First-principles data

With MACE-MPA-0+D3(BJ) (machine-learned potential), we obtain for Na₂HOBr (P2₁/m) a lowest optical phonon at the zone centre (negative if imaginary) of 57.53 cm⁻¹.
Calculations on AcAt₃ (0001) (P6₃/m) (9.8 Å thin film) with r2SCAN meta-GGA yield an electron affinity of 2.71 eV.
With BLYP, we obtain for ordered Li₃As₀.₅Sb₀.₅ (11-20) (P-6m2) (11.2 Å thin film) an electron affinity of 2.65 eV.
With HSE06 hybrid DFT, we obtain for SnGe₂ (110) (Cmcm) (H-terminated 8.2 Å slab) a theoretical smallest direct gap of 1.577 eV.